DFT results

low quartz (SiO2), (Ge_Si + O_i) complex, charge +2, spin 1, about C1 symmetry, nucleus: O with 1 Si at 1.64 Å and 1 Ge at 1.72 Å, 2.61 Å from the atom with the most spin by r²SCAN on HSE06 geometries => ¹⁷O nuclear quadrupole coupling e²Qq/h -6.25 MHz, site spin magnetisation (Voronoi-cell integration) 0.024 electrons